Compound & Symmetry & Method & Result \\
\hline
bismuth antimonide BiSb$_3$ & R-3m & r²SCAN+rVV10 & interband ε2 (0.5 eV) 77; interband ε2 (0.75 eV) 65; interband ε2 (1 eV) 60; interband ε2 (1.25 eV) 63; interband ε2 (1.5 eV) 46; interband ε2 (2 eV) 46 \\
Y-Au-Zn-Ga compound YAu$_2$Zn$_2$Ga$_2$ & R-3m & DFT-r2SCAN & interband ε2 (0.5 eV) 56; interband ε2 (0.75 eV) 62; interband ε2 (1 eV) 39; interband ε2 (1.25 eV) 27; interband ε2 (1.5 eV) 20; interband ε2 (2 eV) 13 \\
Sr-Cu-Ga-Al compound Sr$_2$CuGa$_3$Al$_4$ & P-4m2 & DFT-r2SCAN & interband ε2 (0.5 eV) 43; interband ε2 (0.75 eV) 33; interband ε2 (1 eV) 20; interband ε2 (1.25 eV) 23; interband ε2 (1.5 eV) 19; interband ε2 (2 eV) 28 \\
calcium nickel silicide Ca$_4$Ni$_4$Si$_3$ & Cmcm & DFT-r2SCAN & interband ε2 (3 eV) 8.1; interband ε2 (5 eV) 5.3 \\